Within r2SCAN, CeS6Ta3 (#155) (remark: the magnetic order is undecided) is found to have a volume magnetization μ_0M of 0.06 T.